Simulation summary

Fr2NiHF3 (Fmm2) by r²SCAN => ΔE_mix vs. I4/mmm Fr2NiH4 and I4/mmm Fr2NiF4 -25.16 meV atom⁻¹